{"compound": "dual cation-doped m-ZrO₂ (P21/c) with Al on 6.25% and Ce on 3.12% of cation sites and charge-compensating vacancies on 1.56% of O sites", "system": "relaxed lattice parameters and positions (zero stress), one Zr₂₉Al₂CeO₆₃ SQS, no configurational averaging", "method": "r2SCAN+rVV10", "one third of the trace of the static dielectric tensor at fixed strain": 20.3, "lowest principal clamped static permittivity ε^S": 17.4, "middle eigenvalue of the static dielectric tensor at fixed strain": 21.6, "highest principal component of the static clamped-strain permittivity": 22.1}
{"compound": "Σ57 (871)[-111] symmetric tilt grain boundary in fcc Cu", "method": "LAK + Landauer transport", "remark": "the same calculation in r2SCAN missed its lab check; a lower structure may exist; may depend on the cell's size", "ASR (area-specific resistance) [fΩ m²]": 0.0653, "mean electron reflection probability [%]": 7.08, "areal Landauer conductance [×10¹⁵ S/m²]": 1.084}
{"compound": "freestanding HfO₂ thin film with (111) surfaces and 5 cation layers derived from the cubic P-43m structure", "system": "at -1.5% biaxial strain, bare, held to its symmetry", "method": "r2SCAN+rVV10", "remark": "the same calculation in HSE06 missed its lab check; keeps its phase only while its symmetry is held; the k-mesh can miss a band edge", "ionization energy (IE) from the bulk VBM at the face with positive polarization charge [eV]": 7.76, "IE from the bulk valence band edge (P⁻ face) [eV]": 7.84}
{"compound": "ZrO2", "space_group": "Pca21", "system": "N on O's site, on the 4a site with 3 Zr + 1 O neighbours at a mean 2.23 Å", "method": "DD-RSH-CAM", "remark": "a charge may not be stable; this method missed its lab check", "(0/1−) thermodynamic transition level above the valence band edge [eV]": 2.87, "(0/1−) thermodynamic transition level below the conduction band edge [eV]": 3.60}
{"compound": "CH₃ on C/Mo(321) at an C precoverage of 5.4 atoms/nm²", "system": "lateral cell area: 1.11 nm²", "method": "rev-vdW-DF2", "remark": "the surface itself rearranges; the layer rearranges into a lower form than its reference", "net Bader charge of the adsorbate [e]": -0.45, "ΔΦ_ads [eV]": -0.16, "highest adsorbate normal-mode frequency (harmonic approximation) [cm⁻¹]": 2973}
{"compound": "gas-phase ligand exchange between SiF₄ and SiH₃N(CH₃)₂ to form SiF₃N(CH₃)₂ and SiH₃F", "method": "transition-state theory with Eckart tunneling on PBE0-D3(BJ)//ωB97X-D3(BJ)", "remark": "not checked against measurements", "log10(k∞/cm³ molecule⁻¹ s⁻¹) at 100 °C": -21.2, "log10(k∞/cm³ molecule⁻¹ s⁻¹) at 200 °C": -20.0, "log10(k∞/cm³ molecule⁻¹ s⁻¹) at 300 °C": -19.1, "log10(k∞/cm³ molecule⁻¹ s⁻¹) at 400 °C": -18.5}
{"compound": "polar orthorhombic (Pca21) HfO2 with Mg on 3.12% of the cation sites and compensating vacancies on 1.56% of the O sites", "system": "stress-free, one quasi-random Hf31MgO63 cell, uniform polarization reversal with the polar and spacer layers swapping roles", "method": "r²SCAN", "remark": "not checked against measurements", "ΔE(reversed − initial), same dopant site occupancy [meV per formula unit]": 17.4, "ferroelectric polarization Ps along c, half of the total reversal 2P_s [μC/cm2]": 49.1}
{"compound": "a-SiO₂ (4.1 OH/nm²)", "system": "reaction O-H* + Hf(OtBu)4 → O-Hf(OtBu)3* + tBuOH (Hf(OtBu)4 = tetrakis(tert-butoxo)hafnium) at a full inhibitor layer of bis(dimethylamino)dimethylsilane (bound by SiMe2(NMe2)2 + H* → SiC4H12N* + C2H7N; 2.1 per nm²), less one molecule per cell,, 10 Pa gas pressure, 1.45 nm² cell", "method": "transition-state theory on HSE06-D3(BJ)//r2SCAN+rVV10", "remark": "not checked against measurements; one patch of a glass that a learned potential made; the reference layer relaxed to a lower form; the slab has a lower form; with estimated vibrations", "decadic logarithm of the reverse reaction rate constant, k in s⁻¹, at 250 °C": 9.4, "decadic logarithm of the reaction probability per incident molecule at 250 °C": -5.1}